Calculated properties

- SrRh2O6 (space group P-31m), (11-20) surface, 7.8 Å film: HSE (remark: doubtful: the cells may be in different spin or electronic states, so their differences needn't come from the stated change) ionization energy 6.34 eV